Simulation summary

r2SCAN predicts that the lead fluoride PbF₃ [R3̄] has a ρ of 6.01 g/cc, a decomposition energy (negative if stable) of 33 meV per atom and a cohesive energy per atom of 3.64 eV/atom.
r2SCAN predicts that BiHLa₄O₉S₃ [Pc] has a ρ of 5.73 g/cc, a decomposition energy (negative if stable) of 32 meV per atom and a cohesive energy per atom of 5.65 eV/atom.
r2SCAN gives Cl₂HLi [Pmn2₁] a ρ of 1.94 g/cc, a decomposition energy (negative if stable) of 17 meV per atom and a cohesive energy per atom of 2.94 eV/atom.
r2SCAN gives the potassium gallium germanide KGa₃Ge [I4mm] a ρ of 4.92 g/cc, a decomposition energy (negative if stable) of 33 meV per atom, a cohesive energy per atom of 2.84 eV/atom and a D(E_F) of 0.20 per eV per atom.
r2SCAN gives intermetallic LiMgRhPd [P3m1] a ρ of 6.86 g/cc, a decomposition energy (negative if stable) of 153 meV per atom, a cohesive energy per atom of 3.52 eV/atom and a D(E_F) of 0.37 per eV per atom.
r2SCAN+rVV10 gives BCd₂F₄Sb [P2₁2₁2₁] a ρ of 4.36 g/cc, a decomposition energy (negative if stable) of 28 meV per atom and a cohesive energy per atom of 3.95 eV/atom.
r2SCAN+D4 gives Ge₂I₂Te [P3̄m1] a ρ of 5.42 g/cc and a decomposition energy (negative if stable) of 39 meV per atom.
r2SCAN+rVV10 gives BaSr3H4I4 [P4mm] a ρ of 4.83 g/cc, a decomposition energy (negative if stable) of 11 meV per atom and a cohesive energy per atom of 3.33 eV/atom.
r2SCAN+rVV10 predicts that Br₂CaClK [Cmcm] has a ρ of 3.06 g/cc, a decomposition energy (negative if stable) of -8 meV per atom and a cohesive energy per atom of 3.84 eV/atom.
r2SCAN predicts that L21 GaNi₂Sc has a ρ of 7.18 g/cc, a decomposition energy (negative if stable) of 26 meV per atom, a cohesive energy per atom of 4.60 eV/atom and a D(E_F) of 0.57 per eV per atom.
r2SCAN predicts that the strontium aluminum germanide Sr₃Al₂Ge₄ [C2/m] has a ρ of 4.56 g/cc, a decomposition energy (negative if stable) of -1 meV per atom, a cohesive energy per atom of 3.71 eV/atom and a D(E_F) of 0.02 per eV per atom.
r2SCAN+rVV10 predicts that NaGaSn2 [C2221] has a ρ of 5.17 g/cc and a cohesive energy per atom of 2.99 eV/atom.
r2SCAN+D4 gives δ-aluminium oxyhydroxide [Pmn2₁] a ρ of 3.56 g/cc and a decomposition energy (negative if stable) of 24 meV per atom. When it is measured, the density is 3.533 g/cm³ (δ).
PBEsol predicts that intermetallic Sr₂Pt [R3̄m] has a ρ of 5.58 g/cc and a D(E_F) of 0.36 per eV per atom.
r2SCAN+rVV10 gives Ga₄S₄Si [Pa3̄] a ρ of 3.91 g/cc, a decomposition energy (negative if stable) of 23 meV per atom and a cohesive energy per atom of 3.92 eV/atom.
r2SCAN gives tantalum dioxide [P2₁/c] a ρ of 10.11 g/cc, a decomposition energy (negative if stable) of 40 meV per atom and a cohesive energy per atom of 7.40 eV/atom. Measurements on TaO2 (tetragonal, P42/mnm) find a density of 10 g/cm³ (298 K).
r2SCAN gives AsOsTe [P2₁/c] a ρ of 10.82 g/cc, a decomposition energy (negative if stable) of -60 meV per atom and a cohesive energy per atom of 4.69 eV/atom. In the lab, it shows a density of 10.99 g/cm³ (arsenopyrite type, 298 K, X-ray density).
r2SCAN+rVV10 predicts that rhombohedral strontium uranate has a ρ of 7.94 g/cc and a cohesive energy per atom of 6.72 eV/atom.
r2SCAN predicts that lead orthosilicate [C2] has a ρ of 6.64 g/cc. Experiment gives it a density of 7.62 g/cm³ (M' form, single crystal).
r2SCAN predicts that Be₂Li₂SiTe₅ [P1] has a ρ of 4.41 g/cc and a cohesive energy per atom of 3.22 eV/atom.
r2SCAN predicts that the lithium magnesium nickel antimonide LiMg₂Ni₂Sb₂ [R3m] has a ρ of 5.96 g/cc, a cohesive energy per atom of 3.21 eV/atom and a D(E_F) of 0.241 per eV per atom.
r2SCAN gives the rubidium mercury fluoride RbHgF₃ [Cmce] a ρ of 5.65 g/cc and a cohesive energy per atom of 2.89 eV/atom.
r2SCAN gives CrGeO₇Th [R3m] a ρ of 3.40 g/cc and a cohesive energy per atom of 5.72 eV/atom.
r2SCAN+rVV10 gives the cesium lithium aluminum arsenide Cs₂LiAlAs₂ [Ibam] a ρ of 4.37 g/cc, a decomposition energy (negative if stable) of -55 meV per atom and a cohesive energy per atom of 2.98 eV/atom.
r2SCAN+rVV10 gives CaFNSr [R3m] a ρ of 3.97 g/cc, a decomposition energy (negative if stable) of 22 meV per atom and a cohesive energy per atom of 4.66 eV/atom.
r2SCAN gives intermetallic Li₈Y [I4/mmm] a ρ of 1.17 g/cc, a decomposition energy (negative if stable) of 80 meV per atom, a cohesive energy per atom of 1.78 eV/atom and a D(E_F) of 0.66 per eV per atom.
r2SCAN predicts that the titanium vanadium carbide TiVC₂ [R3̄m] has a ρ of 5.38 g/cc, a decomposition energy (negative if stable) of 35 meV per atom, a cohesive energy per atom of 6.90 eV/atom and a D(E_F) of 0.43 per eV per atom.
r2SCAN gives intermetallic RuIr [P6̄m2] a ρ of 17.58 g/cc, a decomposition energy (negative if stable) of 21 meV per atom, a cohesive energy per atom of 6.74 eV/atom and a D(E_F) of 0.88 per eV per atom.
r2SCAN+rVV10 predicts that As₂P₂Si₂W [R3m] has a ρ of 5.40 g/cc and a cohesive energy per atom of 4.68 eV/atom.
r2SCAN gives Cr3Si-type Nb₃Pt a ρ of 11.38 g/cc, a cohesive energy per atom of 6.70 eV/atom and a D(E_F) of 1.36 per eV per atom. As measured, it has a density of 11.5 g/cm³.
r2SCAN+rVV10 predicts that wurtz-kesterite copper zinc silicon sulfide has a ρ of 4.08 g/cc, a decomposition energy (negative if stable) of -18 meV per atom and a cohesive energy per atom of 4.06 eV/atom. Experiment gives Cu2ZnSiS4 (α, orthorhombic) a density of 3.94 g/cm³ (experimental density).
r2SCAN predicts that the yttrium germanide YGe₂ [Cmcm] has a ρ of 6.02 g/cc, a decomposition energy (negative if stable) of 31 meV per atom and a D(E_F) of 0.40 per eV per atom.